Simulation summary

Compound  Space group  Case  Theory  Calculated band gap E_g [eV]
Al5Co2Rh2Ru(010) surface  #8  4.1 Å film  DFT-HSE06  0.00
InLa6Ge2  #189  -  DFT-HSE06  0.00
half-Heusler RuZrSb(110) surface  -  11.1 Å film  DFT (LDA)  0.00
Al2CoFe4  #166  -  DFT-HSE06  0.00
NiZrSi(001) surface  #139  6.5 Å film  DFT-r2SCAN  0.00
Mo2W2Ta3(100) surface  #2  8.1 Å film  DFT-HSE06  0.00
AgPt(10-11) surface  #166  7.2 Å film  DFT-HSE06  0.00
La2VAsO8  I-4m2  -  DSH  6.84